Computed values

| crystal | system | method | remark | d_SAM (top uncoated-surface atom to top adsorbate atom, excl. H) [angstrom] |
|---|---|---|---|---|
| bare rutile TiO2(110) | ordered monolayer of the carboxylic acid C7HF5O2 (R-COOH → RCOO* + H*, R = pentafluorophenyl, H* on a surface anion), 2.09 molecules per nm², 2 per cell | rev-vdW-DF2 | this kind of calculation missed its lab check; sensitive to the slab's thickness | 6.2 |
| pristine (111) facet of Rh | ordered monolayer of the sulfonic acid C18H38O3S (R-SO3H → RSO3* + ½ H2, R = octadecyl), 3.22 molecules per nm², 1 per cell | rev-vdW-DF2 | this kind of calculation missed its lab check | 16.3 |
| bare Nb(110) | ordered monolayer of the phosphonic acid C12H27O3P (R-PO(OH)2 → RPO3H* + ½ H2, R = dodecyl), 3.72 molecules per nm², 2 per cell | rev-vdW-DF2 | this kind of calculation missed its lab check | 13.5 |
| bare Pt(111) | ordered monolayer of the phosphonic acid C10H6F17O3P (R-PO(OH)2 → RPO3* + H2, R = 1H,1H,2H,2H-perfluorodecyl), 3 molecules per nm², 1 per cell | rev-vdW-DF2 | this kind of calculation missed its lab check | 13.4 |
| uncoated rutile-phase SnO2(110) | ordered monolayer of the phosphonic acid C11H25O3P (R-PO(OH)2 → RPO3H* + H*, R = undecyl, H* on a surface anion), 4.66 molecules per nm², 2 per cell | rev-vdW-DF2 | this kind of calculation missed its lab check; sensitive to the slab's thickness; not every molecule is bonded to the surface; a proton has passed between the heads, so the equation gives their average form | 14.1 |